DFT results

crystal; symmetry; case; method; remark; result
Hf2PtS4Se2; P3m1; neutral S vacancy (site 4 of 4), 36-atom cell; r²SCAN+D3(BJ); -; "average nearest-neighbor outward relaxation at the defect site 0.068 angstrom; maximum change in position of a host atom 0.069 angstrom"
Sc₃BiTe₂(110) surface; No. 139; 11.7 Å thick film; LDA; doubtful: it includes the strain energy of another functional's geometry; surface energy per unit area 0.55 J/m^2
RhSbO4; P21/c; (010) surface, 9.2 Å film; BLYP; doubtful: the gap is so narrow that the bands may be crossed or inverted; computed band gap 0.13 eV
Rb2TiBr2Cl4; I4/mmm; -; PET-OMat-S+D3(BJ) (machine-learned potential); -; B_0 15 GPa
ordered Ni₅AsTe₀.₅Se₁.₅; No. 38; -; rev-vdW-DF2; -; "density of states within about 0.4 eV of the Fermi energy 0.783 states/eV per atom; energy relative to the composition-weighted average of Ni₅AsTe₂ and Ni₅AsSe₂ in their I4/mmm forms -0.074 meV/atom"
MoCo6Al; P-6m2; -; HSE06; -; "density of states within about 0.4 eV of the Fermi energy 0.345 states/eV per atom; DOS spin polarization near E_F 15.96 %; max. atomic spin moment m_s 1.747 μ_B"
VWN₂; No. 156; neutral vacant W site (site 3 of 3), 48-atom cell, chemical potentials of the pure elements; mBEEF; doubtful: it includes the strain energy of another functional's geometry; defect formation enthalpy ΔH_f -1.43 eV
TiMo₄(101̄1) surface; No. 166; 11.0 Å thick film; EAM (force field); -; surface energy per unit area 2.52 J/m^2